When a (11-20)-oriented AsGa3PSb surface in P3m1 (d_slab = 4.1 Å) is calculated with GGA-PBEsol, the mean distance to the nearest neighbour is 2.383 Å, the distance between the film's outermost nuclei is 3.013 Å and the shortest distance between two atoms is 2.290 Å.

We ran HSE on Cl substituting for S in a sheet of HfS2 (1 in 24) and found that its theoretical widest gap near the Fermi level is 1.829 eV, its theoretical gap between filled and empty levels is 0.048 eV, its net spin moment of the cell is 1 μB and its largest spin moment on one atom is 0.059 μB.